DFT results

With PET-OMat-S (machine-learned potential), we obtain for CuPAsN in I212121 a ΔHf of 0.1 eV atom⁻¹.
Calculations on ScTiP2 in P4/mmm with PBEsol yield a ΔHf of -1.3 eV atom⁻¹.
Calculations on Cu3Ni in P63/mmc with PBEsol yield a ΔHf of 0.0 eV atom⁻¹.
Calculations on Mn7Ga2O6 in C2/m with PBEsol yield a ΔHf of -1.1 eV atom⁻¹.
With r2SCAN, we obtain for In3AsS3 in P21/m a ΔHf of -0.5 eV atom⁻¹.
Calculations on Pt3AgIn2 in P4/mmm with PET-MAD-S 1.6 (machine-learned potential) yield a ΔHf of -0.4 eV atom⁻¹.
With r2SCAN, we obtain for Mn3As in Pm-3n (remark: doubtful) a ΔHf of 0.0 eV atom⁻¹.
With PBEsol, we obtain for RuCo2CuNiAl5 in Amm2 a ΔHf of -0.6 eV atom⁻¹.
Calculations on LaPt5As in P4/mmm with PBEsol yield a ΔHf of -0.6 eV atom⁻¹.
Calculations on CaAg6Si2 in P4/mmm with PBEsol yield a ΔHf of -0.2 eV atom⁻¹.
Calculations on Cs2Ca2H2Cl3F in Cmme with r2SCAN yield a ΔHf of -2.1 eV atom⁻¹.
Calculations on YLuBi in P4/nmm with r2SCAN yield a ΔHf of -0.7 eV atom⁻¹.
Calculations on Ac2SeTeCl2 in P-3m1 with r2SCAN yield a ΔHf of -2.3 eV atom⁻¹.
Calculations on ordered Tl2Se0.5S0.5 in R-3m with HSE06 (remark: doubtful: it includes the strain energy of another functional's geometry) yield a ΔHf of -0.4 eV atom⁻¹.
Calculations on Ag3HgSe2 in R32 with r2SCAN yield a ΔHf of 0.0 eV atom⁻¹.
Calculations on TaV2Ni6Mg3 in Cmmm with BEEF-vdW yield a ΔHf of -0.2 eV atom⁻¹.
Calculations on Ti2Co6B in Fm-3m with r2SCAN yield a ΔHf of -0.3 eV atom⁻¹.
Calculations on Ta4MoS10 in R3m with PET-OMAD-S (machine-learned potential) (remark: doubtful: it includes the strain energy of another functional's geometry) yield a ΔHf of -1.1 eV atom⁻¹.
With r2SCAN, we obtain for Ti3Cu2AgS8 in R-3m a ΔHf of -1.1 eV atom⁻¹.
With r2SCAN, we obtain for Y3GaSe2 in C2/c a ΔHf of -1.7 eV atom⁻¹.
Calculations on Sc2Zn2SiGe in P-6m2 with PET-OMat-S (machine-learned potential) yield a ΔHf of -0.5 eV atom⁻¹.
Calculations on In2AlN2As in Cm with PBEsol yield a ΔHf of -0.3 eV atom⁻¹.
With rVV10, we obtain for Hg4SnS4Te in R3m (remark: doubtful: it includes the strain energy of another functional's geometry) a ΔHf of -0.1 eV atom⁻¹.
Calculations on Au2Ga in Fm-3m with SCAN yield a ΔHf of -0.2 eV atom⁻¹.